r2SCAN gives the Be(Ga)–Si(Ga) complex in hexagonal GaN (charge 0, Cs symmetry, atom: the defect's Be, with 4 N as neighbours) a highest local vibrational mode (LVM) frequency with only this atom allowed to move of 588 cm^-1, a middle principal Einstein frequency of the atom with the rest of the lattice held fixed of 562 cm^-1 and a single-atom vibrational frequency in the softest direction with all other atoms frozen of 439 cm^-1.
r2SCAN gives the B(C)–O(C) complex in 4H-SiC (4H polytype, charge 0, Cs symmetry, atom: the defect's O, with 3 Si as neighbours) a highest local vibrational mode (LVM) frequency with only this atom allowed to move of 526 cm^-1, a middle principal Einstein frequency of the atom with the rest of the lattice held fixed of 471 cm^-1 and a single-atom vibrational frequency in the softest direction with all other atoms frozen of 336 cm^-1.
r2SCAN predicts that the H(i)–O(i) complex in HfO2 (space group Pca2_1, #29) (charge -1, at a 3-fold site of O, C1 symmetry, atom: the defect's O, with 1 H, 3 Hf and 4 O as neighbours) has a highest local vibrational mode (LVM) frequency with only this atom allowed to move of 909 cm^-1, a middle principal Einstein frequency of the atom with the rest of the lattice held fixed of 576 cm^-1 and a single-atom vibrational frequency in the softest direction with all other atoms frozen of 438 cm^-1.
r2SCAN gives the Cl(Te)–H(i) complex in cubic ZnTe (charge 0, C2v symmetry, atom: the defect's Cl, with 2 Zn and 1 H as neighbours) a highest local vibrational mode (LVM) frequency with only this atom allowed to move of 204 cm^-1, a middle principal Einstein frequency of the atom with the rest of the lattice held fixed of 171 cm^-1 and a single-atom vibrational frequency in the softest direction with all other atoms frozen of 79 cm^-1.
RPBE at r²SCAN's lattice predicts that the point defect Be(Ga) in β-Ga2O3 (space group C2/m, #12) (charge -1, at a 4-fold site of Ga, Cs symmetry, atom: the defect's Be, with 4 O as neighbours) has a highest local vibrational mode (LVM) frequency with only this atom allowed to move of 694 cm^-1.
r2SCAN gives Y on La's site next to interstitial O in hexagonal La2O3 (space group P-3m1) (charge +2, at a 4-fold site of O, C1 symmetry, atom: one of the defect's two O, with 1 O and 5 La as neighbours) (remark: the structure may be metastable in r2SCAN) a highest local vibrational mode (LVM) frequency with only this atom allowed to move of 676 cm^-1, a middle principal Einstein frequency of the atom with the rest of the lattice held fixed of 296 cm^-1 and a single-atom vibrational frequency in the softest direction with all other atoms frozen of 240 cm^-1.
r2SCAN gives S on N's site next to interstitial N in wurtzite AlN (space group P63mc) (charge 0, Cs symmetry, atom: the defect's N, with 1 S and 3 Al as neighbours) a highest local vibrational mode (LVM) frequency with only this atom allowed to move of 819 cm^-1, a middle principal Einstein frequency of the atom with the rest of the lattice held fixed of 787 cm^-1 and a single-atom vibrational frequency in the softest direction with all other atoms frozen of 439 cm^-1.
r2SCAN gives the O(F)–F(i) complex in cubic CaF2 (charge -1, C3v symmetry, atom: the defect's F, with 1 O, 4 Ca and 7 F as neighbours) a highest local vibrational mode (LVM) frequency with only this atom allowed to move of 292 cm^-1, a middle principal Einstein frequency of the atom with the rest of the lattice held fixed of 291 cm^-1 and a single-atom vibrational frequency in the softest direction with all other atoms frozen of 288 cm^-1.
r2SCAN predicts that N on P's site next to S on P's site in zinc-blende InP (space group F-43m) (charge +1, Cs symmetry, atom: the defect's N, with 4 In as neighbours) has a highest local vibrational mode (LVM) frequency with only this atom allowed to move of 447 cm^-1, a middle principal Einstein frequency of the atom with the rest of the lattice held fixed of 424 cm^-1 and a single-atom vibrational frequency in the softest direction with all other atoms frozen of 407 cm^-1.
r2SCAN gives the Al(Zn)–V(Zn) complex in B4 ZnO (charge -1, C1 symmetry, atom: the defect's Al, with 4 O as neighbours) (remark: the defect has a further local mode, which wasn't calculated) a highest local vibrational mode (LVM) frequency with only this atom allowed to move of 561 cm^-1, a middle principal Einstein frequency of the atom with the rest of the lattice held fixed of 490 cm^-1 and a single-atom vibrational frequency in the softest direction with all other atoms frozen of 475 cm^-1.
r2SCAN predicts that the V(Cd)–H(i) complex in zinc-blende CdTe (charge +1, Cs symmetry, atom: the defect's H, with 1 Te as neighbours) has a highest local vibrational mode (LVM) frequency with only this atom allowed to move of 2069 cm^-1, a middle principal Einstein frequency of the atom with the rest of the lattice held fixed of 378 cm^-1 and a single-atom vibrational frequency in the softest direction with all other atoms frozen of 375 cm^-1.
r2SCAN gives the O(N)–V(B) complex in hexagonal BN (at the measured lattice, charge -2, C2 symmetry, atom: the defect's O, with 2 B as neighbours) a highest local vibrational mode (LVM) frequency with only this atom allowed to move of 968 cm^-1, a middle principal Einstein frequency of the atom with the rest of the lattice held fixed of 672 cm^-1 and a single-atom vibrational frequency in the softest direction with all other atoms frozen of 296 cm^-1.